Calculated properties

r2SCAN+rVV10 gives the band of the antisymmetric deformation of CH3 bonded to Al (mixed with the antisymmetric deformation of CH3 bonded to Al and Rh; 3 modes per cell) at the reacting site after the step AlMe3 → AlMe2* + Me* on bare Rh(111) (1.0 nm² cell) (remark: such values missed their lab check in r2SCAN+rVV10; the product may have lower forms) a harmonic vibrational frequency of the band's lowest mode of 1425 cm⁻¹ and a position of the band's highest-lying mode in the harmonic approximation of 1442 cm⁻¹. transition-state theory on HSE06-D3(BJ)//r2SCAN+rVV10 gives the reaction OH* + tBuOH → OtBu* + H2O (surface group's replacement) on hydroxylated monoclinic HfO2(-111), with 2.3 terminal OH and 2.3 bridging OH per nm² (1.31 nm² surface cell) (remark: not checked against measurements; a lower path may exist; the barrier may be largely the molecule's release from another site; the products lie above the transition state) a log10 k for the surface reaction of the adsorbed reactant (k in s⁻¹, 100 °C) of 8.1, a log10 k for the surface reaction of the adsorbed reactant (k in s⁻¹, 200 °C) of 9.2, a log10 k for the surface reaction of the adsorbed reactant (k in s⁻¹, 300 °C) of 9.9 and a log10 k for the surface reaction of the adsorbed reactant (k in s⁻¹, 400 °C) of 10.4.